Calculated properties

Calculations on Ba₂Ag₅In₅ (Amm2, no. 38) with r2SCAN yield a nearest neighbours (Ag–In) of 2.76 Å, a nearest neighbours (Ag–Ag) of 2.83 Å and a nearest neighbours (Ba–Ag) of 3.55 Å.

With r2SCAN+rVV10, we obtain for C₁₆H₁₃Br₂ClN₂O₃ (P2₁, no. 4) a nearest neighbours (H–N) of 1.01 Å, a nearest neighbours (C–H) of 1.08 Å, a nearest neighbours (C–O) of 1.21 Å, a nearest neighbours (C–N) of 1.33 Å, a nearest neighbours (C–C) of 1.39 Å and a nearest neighbours (C–Cl) of 1.73 Å.